First-principles data

Crystal & Symmetry & System & Method & Remark & IP [eV] & experimental value \\
\hline
Ge2 Se1 Sn1 Te2 & Cm & (010) surface plane, t$_{film}$ = 4.2 Å & PBE & - & 4.65 & - \\
hexagonal zinc selenide & - & (11$\bar{2}$0) surface plane, t$_{film}$ = 8.0 Å & HSE06@PBE & - & 6.52 & ZnSe (phase not stated): ionisation energy 6.82 eV (photothreshold) \\
diamond cubic silicon & - & (001) surface plane, H-passivated thin film, t = 4.1 Å & HSE06@PBE & - & 6.13 & - \\
Al2 Ga1 In1 N4 & Cm & (010) surface plane, t$_{film}$ = 6.5 Å & PBEsol & - & 5.64 & - \\
Ga3PAs2 & I-4m2 & (100) surface, 4.0 Å film & r²SCAN+D3(BJ) & - & 5.49 & - \\
CuPt-ordered In2PAs & R3m & (11-20) surface, 4.2 Å film & revPBE & - & 5.11 & - \\
Ga1 In1 O3 & R$\bar{3}$ & (0001) surface plane, t$_{film}$ = 14.3 Å & PBEsol & - & 6.23 & - \\
Mo1 Te4 W1 & C2/m & nanosheet, 1 layer thick & rev-vdW-DF2 & - & 5.04 & - \\
Mg4 S1 Se3 & R3m & (11$\bar{2}$0) surface plane, t$_{film}$ = 6.2 Å & HSE06 & - & 6.61 & - \\
Al1 Ga4 P5 & - & (100) surface slab, slab thickness ca. 9 Å, Miller indices {310} in the underlying cubic lattice, In substitution at the outermost Ga positions & RPBE+D3+SOC & - & 4.43 & - \\
Ge5 P6 Si1 & Cm & nanosheet, 2L & LDA & - & 5.10 & - \\
ZrTiSn2S8 & - & sheet & PBE & - & 6.48 & - \\
O6 Sr2 Ti1 Zr1 & I4/m & (100) surface plane, t$_{film}$ = 8.4 Å & PBE & - & 6.01 & - \\
diamond-cubic Ge & Fd-3m & (111) surface, 16.6 Å film, hydrogen-capped & r²SCAN & - & 4.54 & - \\
Ge2 Se1 Sn2 Te3 & Cm & (010) surface plane, t$_{film}$ = 4.3 Å & PBE & - & 4.63 & - \\
GST124 (GeSb$_2$Te$_4$) & R3m & nanosheet, 1 layer thick & rev-vdW-DF2 & doubtful & 5.31 & - \\
gallium(III) sulfide (Ga$_2$S$_3$) & R$\bar{3}$ & (11$\bar{2}$0) surface plane, t$_{film}$ = 6.2 Å & r²SCAN & doubtful: the cells may differ in a second way, such as a distortion that only some of them made, so their differences needn't come from the stated change & 6.74 & - \\
GeSiO4 & Cmmm & (010) surface, 12.4 Å film & vdW-DF-cx & - & 7.82 & - \\
S1 Se1 W1 & P$\bar{3}$m1 & nanosheet, 2L & r²SCAN+D3(BJ) & - & 4.73 & - \\
α-quartz silica & P3$_2$21 & (0001) surface plane, t$_{film}$ = 9.2 Å & LDA & - & 8.65 & SiO2 (amorphous): ionisation energy 9.4 eV \\
rutile SnO2 & P42/mnm & (110) surface, 6.7 Å film & PBEsol & - & 7.79 & SnO2 (P42/mnm): ionisation energy 7.9 eV \\
AlN & F-43m & (110) surface, 12.4 Å film & PBE & - & 5.64 & AlN (P63mc): ionisation energy 9.5 eV (air-exposed epitaxial film, unchanged after sputter and anneal, synchrotron ARUPS) \\
zinc telluride (ZnTe) & - & (10$\bar{1}$0) surface slab, approximately 11 Å thick & LDA & - & 5.44 & - \\
Al1 B3 Ga2 N6 & Cm & (010) surface plane, t$_{film}$ = 4.3 Å & SCAN & - & 5.14 & - \\